| crystal | space group | functional | Voigt–Reuss–Hill shear modulus [GPa] | modulus of elasticity (Hill average) [GPa] | Poisson's ratio (Hill) | longitudinal sound velocity v_l (polycrystalline) [km/s] | polycrystalline shear wave velocity [km/s] | Θ_D (elastic) [K] |
|---|---|---|---|---|---|---|---|---|
| BeSiP2 | Pmn21 | DFT-PBEsol | 67.35 | 163.3 | 0.213 | 8.615 | 5.204 | 672.4 |
| Ba2HgAsBi | Cmc21, orthorhombic | SevenNet-l3i5+D3(BJ) (machine-learned potential) | 14.69 | 38.55 | 0.312 | 2.720 | 1.421 | 145.2 |